First-principles data

Compound; Symmetry; Functional; Result
Cs2AgCl5; I4mm; r2SCAN+SOC; "spin splitting ΔE_VB 5 meV; valence-band linear Rashba/Dresselhaus spin-splitting coefficient 0.07 eV Å; magnitude of the conduction-band spin splitting 4 meV"
Tl2LaAcSe4; P2/m; r2SCAN+SOC; "spin splitting ΔE_VB 0.00 meV; valence-band linear Rashba/Dresselhaus spin-splitting coefficient 0.00 eV Å; magnitude of the conduction-band spin splitting 0.00 meV; spin-splitting parameter α of the conduction band 0.00 eV Å"
LiMg2ScSe4; P2/m; r2SCAN+SOC; "spin splitting ΔE_VB 0.00 meV; valence-band linear Rashba/Dresselhaus spin-splitting coefficient 0.00 eV Å; magnitude of the conduction-band spin splitting 0.00 meV; spin-splitting parameter α of the conduction band 0.00 eV Å"
C28H28N4O2S2; P-1; r2SCAN+SOC; "spin splitting ΔE_VB 0.00 meV; valence-band linear Rashba/Dresselhaus spin-splitting coefficient 0.00 eV Å; magnitude of the conduction-band spin splitting 0.00 meV; spin-splitting parameter α of the conduction band 0.00 eV Å"